Relaxed structures from a DFT study of Cl on C's site next to Si on C's site in SiC (P63mc); 4H polytype, on the hexagonal site of C and the quasi-cubic site of C

They can include metastable forms, forms that only their symmetry keeps from distorting, and reference structures, such as a clean host or a free molecule. Many lattices were held, and may come from another functional. Learned potentials proposed many of the starting structures, and made any amorphous part.

A supercell with the defect (78 C, 1 Cl and 81 Si atoms, charge +2, net moment 1 μB), relaxed in HSE06:
160
Lattice="-6.1558 10.6622 0 7.6948 -2.6655 -10.0772 -12.3116 -5.3311 0" pbc="T T T"
Si -1.544 -2.667 -10.072
Si 1.527 -2.628 -10.072
Si 0.027 -0.028 -10.072
Si 1.596 2.656 -10.07
Si 0.019 5.342 -10.063
Si 3.07 5.325 -10.075
Si -0.025 -5.309 -10.039
Si -6.207 -0.051 -10.036
Si -3.07 -0.031 -10.039
Si -7.763 2.646 -10.036
Si -3.067 5.679 -9.95
Si -5.147 2.36 -9.869
Si -1.228 2.5 -9.948
C -6.155 -5.326 -8.194
C -3.066 -5.324 -8.208
C -7.708 -2.665 -8.205
C -4.605 -2.655 -8.208
C -1.532 -2.66 -8.186
C 1.537 -2.66 -8.184
C 4.614 -2.668 -8.202
C -9.24 -0.003 -8.185
C -6.174 -0.027 -8.158
C -3.067 0 -8.17
C 0.002 0 -8.184
C 3.066 0.004 -8.205
C -10.782 2.654 -8.205
C -7.728 2.664 -8.158
C -1.518 2.662 -8.157
C 1.546 2.664 -8.183
C -6.153 5.343 -8.171
C 0.003 5.334 -8.185
C -3.073 5.35 -8.16
C -4.615 2.667 -8.139
Si -4.595 -6.233 -7.611
Si -3.075 -3.551 -7.58
Si -6.157 -3.522 -7.61
Si -4.622 -0.887 -7.561
Si 1.54 -0.885 -7.551
Si 4.594 -0.891 -7.6
Si 3.084 1.772 -7.557
Si -7.698 4.44 -7.561
Si -0.002 7.116 -7.558
Si -0.003 -3.545 -7.545
Si -7.71 -0.902 -7.546
Si -1.534 -0.893 -7.545
Si -9.254 1.77 -7.546
Si -6.194 1.755 -7.546
Si -3.079 1.768 -7.545
Si 0.035 1.76 -7.518
Si -4.628 4.447 -7.547
Si 1.544 4.442 -7.549
Si -1.519 4.456 -7.543
Si -3.079 7.146 -7.523
C -7.734 -6.239 -5.726
C -9.234 -3.555 -5.661
C -3.075 -3.55 -5.677
C -6.155 -3.503 -5.732
C -10.776 -0.89 -5.659
C -7.705 -0.889 -5.657
C -4.613 -0.862 -5.675
C -1.54 -0.887 -5.657
C 1.532 -0.887 -5.66
C -12.315 1.78 -5.663
C -9.241 1.772 -5.657
C -6.166 1.772 -5.652
C -3.074 1.786 -5.663
C -10.731 4.421 -5.732
C -7.671 4.437 -5.675
C -4.612 4.442 -5.667
C -1.537 4.446 -5.664
C -6.155 7.112 -5.656
C 0.004 1.776 -5.644
C -3.082 7.11 -5.649
Si -6.153 -5.326 -5.326
Si -4.611 -2.628 -5.11
Si -9.201 5.321 -5.11
Si -10.768 -2.662 -5.029
Si -7.702 -2.659 -5.047
Si -1.533 -2.661 -5.043
Si -12.308 0.003 -5.035
Si -9.238 0 -5.037
Si -6.165 0.003 -5.043
Si -3.072 0.015 -5.044
Si -0.003 -0.002 -5.031
Si 3.069 0.004 -5.042
Si -10.772 2.66 -5.048
Si -7.697 2.66 -5.043
Si -4.622 2.664 -5.044
Si -1.537 2.672 -5.035
Si -6.141 5.333 -5.045
Si -3.078 5.327 -5.038
Si -4.619 8.003 -5.032
Si -1.539 7.995 -5.038
C -4.568 -2.554 -3.188
C -9.23 0.003 -3.153
C -6.156 0.003 -3.151
C -3.071 0.037 -3.155
C -7.689 2.667 -3.15
C -4.62 2.66 -3.156
C -1.537 2.676 -3.152
Si -12.367 5.3 -3.153
C -9.111 5.319 -3.188
C -6.117 5.327 -3.156
C -3.085 5.303 -3.156
C -9.315 -5.334 -3.147
C -10.777 -2.663 -3.142
C -7.728 -2.6 -3.147
C -12.309 -0.001 -3.147
C -0.031 -0.001 -3.148
C -13.893 2.598 -3.145
C -10.731 2.606 -3.148
C -7.687 8.001 -3.144
C -4.619 7.995 -3.149
Si -10.541 6.353 -2.854
Si -10.827 -4.444 -2.518
Si -12.313 -1.773 -2.522
Si -6.166 -1.758 -2.53
Si -9.252 -1.74 -2.52
Si -3.035 -1.712 -2.539
Si -13.875 0.841 -2.52
Si -10.749 0.856 -2.522
Si -7.694 0.89 -2.529
Si -4.621 0.896 -2.528
Si -1.542 0.911 -2.526
Si -15.4 3.548 -2.51
Si -9.221 3.538 -2.529
Si -3.084 3.542 -2.525
Si -6.146 3.553 -2.529
Si -7.615 6.224 -2.536
Si -4.596 6.217 -2.527
Si -6.148 8.891 -2.52
Si -7.934 -4.304 -2.431
Si -12.309 3.28 -2.428
C -10.806 -4.442 -0.623
C -12.309 -1.772 -0.629
C -9.233 -1.767 -0.624
C -6.166 -1.764 -0.622
C -13.863 0.86 -0.625
C -10.762 0.886 -0.625
C -7.7 0.887 -0.629
C -4.621 0.891 -0.629
C -1.536 0.904 -0.631
C -12.325 3.441 -0.566
C -15.406 3.546 -0.619
C -9.226 3.54 -0.621
C -3.082 3.545 -0.63
C -6.154 3.555 -0.63
Cl -10.748 6.231 -0.591
C -7.65 6.224 -0.627
C -4.602 6.22 -0.632
C -13.957 6.265 -0.568
C -9.209 8.918 -0.633
C -6.159 8.883 -0.628
Si -13.847 -2.654 -0.01
Si -10.777 -2.664 -0.013
Si -12.309 -0.001 -0.014
Si -3.062 0.048 -0.005
Si -0.016 -0.002 -0.008
Si -4.617 2.668 -0.01
Si -3.082 5.316 -0.009
